compound, space group, case, theory, remark, result
monoclinic zirconia, -, "nitrogen-chlorine pair (N(O)–Cl(O)), charge +3, spin 1/2, on the O site with 3 Zr at a mean 2.09 Å and the O site with 3 Zr at a mean 2.09 Å, about C1 symmetry, nucleus: O with 3 Zr at 2.07 to 2.14 Å, 2.7 Å from the atom with the most spin", PBEsol on HSE06 geometries, -, isotropic hyperfine interaction with the oxygen-17 nucleus -8.31 MHz; uniaxial hyperfine constant b of the oxygen-17 nucleus (A∥ = a + 2b) -6.36 MHz; ¹⁷O nuclear quadrupole coupling e²Qq/h -0.81 MHz; Voronoi atomic spin population ρ 0.040 electrons
m-hafnium oxide, -, "copper-aluminum pair (Cu(i)–Al(Hf)), charge +3, spin 1/2, about C1 symmetry, nucleus: O with 1 Cu at 1.80 Å, 1 Al at 2.18 Å and 2 Hf at 2.23 to 2.36 Å, 2.61 Å from the atom with the most spin", PBEsol on HSE06 geometries, -, isotropic hyperfine interaction with the oxygen-17 nucleus -2.75 MHz; uniaxial hyperfine constant b of the oxygen-17 nucleus (A∥ = a + 2b) -6.82 MHz; ¹⁷O nuclear quadrupole coupling e²Qq/h -6.48 MHz; Voronoi atomic spin population ρ 0.042 electrons
alpha-alumina, "R-3c, rhombohedral", "osmium-on-aluminum substitution (Os(Al)), charge 0, spin 1/2, about C3 symmetry, nucleus: O with 3 Al at 1.82 to 1.96 Å and 1 Os at 2.02 Å, 2.02 Å from the atom with the most spin, mean of 3 alike", r2SCAN on HSE06 geometries, in a test radical the isotropic part was over 25% off the all-electron value, isotropic hyperfine interaction with the oxygen-17 nucleus -6.60 MHz; uniaxial hyperfine constant b of the oxygen-17 nucleus (A∥ = a + 2b) -5.52 MHz